Within DFT (r2SCAN), CaAl2Se4 (calcium aluminum selenide) in Cccm is found to have a ΔHf of -1.40 eV per atom.
LiAuS (lithium gold sulfide) in P42/ncm was studied in DFT (PBE), where its rigidity modulus equals 12 GPa and its Young's modulus E equals 34 GPa.
HgTiO3 in R-3c was studied in DFT-LDA, where its ΔHf equals -2.18 eV per atom.
MnOCl in Pmmn was studied in DFT (PBE), where its largest atomic magnetic moment equals 3.29 μB, its saturation magnetisation μ_0M_s equals 0.84 T, its absolute DOS spin polarization at EF equals 100 % and its energy of the lowest non-ferromagnetic order relative to the ferromagnetic state equals 0.0 meV per magnetic atom.
Within r²SCAN+U, CsMnF4 (cesium manganese fluoride) in P4/mbm is found to have a crystal density of 4.29 g/cm3.
KBa2CuO4 in I4/mmm was studied in DFT (r2SCAN), where its magnetic moment equals 0.00 μB per atom.
Within DFT (PBE), TiGe2 in Cmcm is found to have a bulk elastic modulus of 106 GPa.
the Y-Mg-Pd compound YMgPd2 in Fm-3m was studied in DFT (r2SCAN), where its computed band-gap energy equals 0.00 eV.